Calculated properties

According to PBEsol on HSE06 geometries, a defect pair of an As vacancy and Si replacing As in GaAs (charge +1, spin 1/2, about Cs symmetry, nucleus: As with 4 Ga at 2.45 to 2.48 Å, 2.46 Å from the atom with the most spin, mean of 2 alike) (remark: this charge is never the stable one; the isotropic part lacks core polarization; in a test radical the isotropic part was over 25% off the all-electron value) has an isotropic ⁷⁵As hyperfine coupling a of 13.3 MHz and an axial ⁷⁵As hyperfine coupling b (A∥ = a + 2b) of 11.7 MHz.